Calculated properties

NiCoSi2 in P4/mmm, no. 123 by MACE-MPA-0 (machine-learned potential) -> average volume per atom 10.8 Å3/atom
In7AlN3Sb5 in P3m1, no. 156 by PBE (remark: doubtful: it includes the strain energy of another functional's geometry) -> formation energy from the elements 0.19 eV atom⁻¹
Nb3GeS4O in P-6m2, no. 187 by CHGNet 0.3.0 (machine-learned potential) -> average volume per atom 18.2 Å3/atom
Ag in R-3m, at 8 GPa by r2SCAN -> relative volume change -6.229 %
HfNbO4 in P-4m2, no. 115, P = 20 GPa by r2SCAN -> calculated energy band gap 0.00 eV
Cu2BiS3 in P21/c, no. 14 by PBEsol -> a 6.814 Å, lattice parameter b 6.572 Å, lattice parameter c 12.81 Å, mass per unit volume 5.727 g/cm³, avg. NN distance rNN 2.256 Å, conventional unit-cell parameter β 119.1 degrees
LuGa3 in Pm-3m, +1.5% uniaxial strain along [111] by BLYP (remark: without LO-TO splitting) -> ω_max(Γ) 143 cm⁻¹
Nb3MoN4 in Pmm2, +1.5% uniaxial strain along [010] by r2SCAN -> mean density of states in a window of roughly ±0.2 eV centred on EF 0.274 states/eV per atom, elastic strain energy 5.219 meV/atom, uniaxial stress (tension positive) 10.43 GPa